First-principles data

1. pristine NiO(100) surface, reaction Ni(OCH3)* + CH3OH(g) → Ni(OCH3)2* + H* (on O) at a top Ni atom (originally bonded to 5 O), 1.38 nm² cell: r2SCAN+rVV10 (remark: not checked against measurements; another spin state is close in energy) reaction energy for uptake of the ligand -1.30 eV
2. carbon [#227], Br substitutional, charge +1: PBEsol (remark: from a small supercell, whose images affect the defect strongly) d_Br–C (3 nearest C) 1.85 Å, d(Br–C) for the 4th nearest C atom 1.93 Å
3. SiO2 (amorphous, dried, strained exposed Si, 1.4 free OH/nm²), reaction Si3H8 → SiH2(SiH3)* + SiH3* (opening one of the surface's Si-O bonds), 1.45 nm² cell, gas at 10 Pa: transition-state theory on HSE06-D3(BJ)//r2SCAN+rVV10 (remark: r2SCAN+rVV10 missed its lab check on sticking probabilities; one patch of a glass that a learned potential made; the slab has a lower form; with estimated vibrations) log10 of the net rate per site in s⁻¹ at 150 °C, for this reaction in the absence of competing ones -7.7, log10 of the net rate per site in s⁻¹ at 250 °C, for this reaction in the absence of competing ones -6.5, log10 of the net rate per site in s⁻¹ at 350 °C, for this reaction in the absence of competing ones -5.7, log10 of the net rate per site in s⁻¹ at 450 °C, for this reaction in the absence of competing ones -5.2
4. amorphous indium gallium zinc oxide with an atomic ratio of In:Ga:Zn = 2:1:3, O atom (bonded to 2 In, 1 Ga and 1 Zn; 2.85 Å from the defect) at interstitial H (charge -1; as a hydroxyl; nearest metals Zn at 2.5 Å, Zn at 2.5 Å, Zn at 2.6 Å, In at 2.7 Å and In at 2.7 Å): HSE06 on r2SCAN geometries (remark: such values missed their lab check; a learned potential made the glass; metals trap two of the electrons, and in HSE06 such forms are almost never as stable as charge +1; includes a lasting rearrangement of the glass) C_Q (e²qQ/h) of ¹⁷O -1.57 MHz
5. m-zirconium oxide, Cu substituting for Zr, charge 0, spin 1/2, about C1 symmetry, nucleus: Zr with 7 O at 2.04 to 2.27 Å, 4.74 Å from the atom with the most spin: r2SCAN on HSE06 geometries Voronoi spin population of the atom 0.001 electrons
6. OH-covered bixbyite In2O3(111), bridging OH site density 3.4 per nm², reaction O-H* + Hf(NMe2)4 → O-Hf(NMe2)3* + HNMe2 (first ligand exchange), 1.78 nm² cell: r2SCAN+rVV10 Bader charge of reacting H (TS) 0.57 e, Bader charge of reacting Hf (TS) 2.50 e, Bader charge of reacting N (TS) -1.22 e
7. transfer of one hydrogen atom from adsorbed Mo(NH)(OH) to the Mo/N-terminated β-Mo2N(001) surface to leave adsorbed Mo(OH)N: optB88-vdW//rev-vdW-DF2 (remark: the same calculation in rev-vdW-DF2 missed its lab check) activation energy (Ea) relative to the adsorbed reactant state 1.28 eV
8. vacancy of S in free-standing monolayer WSSe (Janus 2H): dielectric-dependent range-separated hybrid r2SCAN (remark: a charge is only barely stable) lowest-energy charge state for a mid-gap Fermi level 0.00 e, upper limit of the stable charge-state range 1 e, lower end of the range of stable charges -1 e
9. thermal ALD of CoSi2 on Si-terminated CoSi2(111) from Co(CH2CHCH2)(CO)3, then SiH2Cl2, doses: 10 Pa for 2 s then 100 Pa for 10 s, with 5 s purges: a mean-field microkinetic model on RPBE//rev-vdW-DF2 (worse than guessing on published processes) (remark: this model missed its lab check; growth from the precursor alone may be false; the model has no sink for the precursor's carbon, so any that stays limits growth; saturation is unsure, as dense layers rebuild the surface; no growth of CoSi2; that may be false, as this functional puts deposition too far uphill) net growth per cycle (GPC) of Co at 400 °C 0.00 atoms/nm², net growth per cycle (GPC) of Si at 400 °C 0.00 atoms/nm²
10. free-standing (111) slab of polar orthorhombic (Pca21) HfO2 with 5 cation layers, polar axis c, at +3% biaxial strain, with 1 × (OH⁻ added on the positive face and H⁺ added on the negative face) per 48 Å² cell: LDA on r2SCAN+rVV10 geometries (remark: not checked against measurements) E_surf (mean of both faces, relative to the equally strained crystal and free H2O at 0 K) 1.28 J/m2, energy relative to the bulk monoclinic (P21/c) phase without strain and free H2O at 0 K 529.2 meV per cation, E_rel of the parent bulk at equal strain (ref. unstrained bulk m-phase, P21/c) 147.5 meV per cation, E(products) − E(reactants) per pair of charges put on the faces when the bare slab takes up H2O -2.095 eV
11. subsurface interstitial F under the Al/Ni-terminated NiAl(110) surface, 1.4 F atoms/nm², most stable site 2.15 to 4.3 Å deep: BEEF-vdW on rescaled rev-vdW-DF2 geometries (remark: the same calculation in rev-vdW-DF2 missed its lab check on pure metals; reference state: has an imaginary mode, so a lower structure may lie near) energy with respect to surface-adsorbed F 3.64 eV
12. intermetallic Al8Mo3 [#12], r2SCAN structure, axes b < a < c: LAK (remark: its Fermi surface is small, so slight doping could change this greatly; it has a gap, or nearly one, in some functional, so may be no metal) average Fermi velocity 2.63 ×10⁵ m/s
13. Te:ZrO2 in the antipolar Pbca phase, 12.5 cation% Te, stress-free, one quasi-random Zr28Te4O64 cell: r2SCAN+rVV10 mean qB(Te) 2.48 e, mean qB(Zr) 2.69 e, mean qB(O) -1.33 e
14. 4H-SiC(1-100) with an overlayer of SiO2, O atom (bonded to 2 Si at 1.65 Å with an angle of 116°; 3.9 Å from the defect's centre; 4.2 Å into the amorphous SiO2 from the interface) at a Si dangling bond (backed by three C) with added F (charge 0; 0.5 Å into the amorphous SiO2 from the interface) in a stack: HSE06 (remark: one small model of the interface) IAO partial charge on O in the ground state -0.92 e
15. Cl on O's site in amorphous In-Ga-Zn oxide (In:Ga:Zn = 2:1:2), at an O site originally bonded to Zn at 2.03 Å, Zn at 2.08 Å, In at 2.11 Å, In at 2.25 Å: HSE06 (remark: a learned potential made the glass; not checked against measurements; one site in one model; includes a lasting rearrangement of the glass) (-/+) transition level below the conduction band -0.85 eV
16. bare Cu(111), HfCl4 adsorbed on a full inhibitor layer of acetylacetone (enol) (bound by Hacac → C5H7O2* + ½ H2; 2.7 per nm²), less one molecule per cell,, 1.48 nm² cell: r2SCAN+rVV10 (remark: its electronic state is in doubt; the inhibitors move aside, over an unknown barrier) d_min(Cl_molecule–Cu_surface) 2.37 Å, closest approach of the molecule's Hf to any inhibitor O atom 2.08 Å, height of the precursor Hf atom above the topmost heavy atom of the undisturbed layer -0.8 Å, Q_Bader(adsorbate) -0.12 e